DFT results

With transition-state theory with Eckart tunneling on ωB97M-V//ωB97X-D3(BJ), we obtain for the reaction of Rh(C5H7O2)(cod) with BCl3 in the gas phase to give Rh(cod)Cl and BCl2OC(CH3)(CHC(CH3)(O)) (acac: acetylacetonate, cod: 1,5-cyclooctadiene) (remark: not checked against measurements; overstated, as the saddle lies below the reactants) a log10 of the high-pressure-limit rate constant (cm³ molecule⁻¹ s⁻¹) at 100 °C of -13.5, a log10 of the high-pressure-limit rate constant (cm³ molecule⁻¹ s⁻¹) at 200 °C of -13.9, a log10 of the high-pressure-limit rate constant (cm³ molecule⁻¹ s⁻¹) at 300 °C of -14.1 and a log10 of the high-pressure-limit rate constant (cm³ molecule⁻¹ s⁻¹) at 400 °C of -14.3.

Calculations on the homogeneous gas reaction in which MoH(O)2Cl and AlH3 swap ligands to yield MoH2(O)2 and AlH2Cl with transition-state theory with Eckart tunneling on PW6B95-D3(BJ)//ωB97X-D3(BJ) (remark: not checked against measurements; in ωB97M-V at 300 °C it's limited by collisions, so only an upper bound; one step's saddle wasn't found in DFT; overstated, as the saddle lies below the reactants; the pair may be trapped as a complex) yield a log10 of the high-pressure-limit rate constant (cm³ molecule⁻¹ s⁻¹) at 100 °C of -9.4, a log10 of the high-pressure-limit rate constant (cm³ molecule⁻¹ s⁻¹) at 200 °C of -9.3, a log10 of the high-pressure-limit rate constant (cm³ molecule⁻¹ s⁻¹) at 300 °C of -9.3 and a log10 of the high-pressure-limit rate constant (cm³ molecule⁻¹ s⁻¹) at 400 °C of -9.3.